DFT results

## HCHO(a) → CH$_2$(a) + O(a) on Ru(0001) precovered with 1.3 2,4-dimethylpentadienyl/nm², 1.59 nm² cell, dmpd: 2,4-dimethylpentadienyl
rev-vdW-DF2 results
C-O bond length in the transition state (breaking bond): 1.90 Å
magnitude of the imaginary frequency at the transition state in the rigid-slab approximation: 518 cm-1
net Bader charge on the adsorbate in the activated complex: -0.89 e
ΔE$_{ZPE}$‡ for the forward reaction: -0.08 eV

## HCHO(ads) → CH$_2$(ads) + O(ads) on Mo(110) at an I precoverage of 6.2 nm⁻², 1.12 nm² of surface per periodic cell
rev-vdW-DF2 results
C-O bond length in the transition state (breaking bond): 1.81 Å
magnitude of the imaginary frequency at the transition state in the rigid-slab approximation: 503 cm-1
net Bader charge on the adsorbate in the activated complex: -1.20 e
ΔE$_{ZPE}$‡ for the forward reaction: -0.10 eV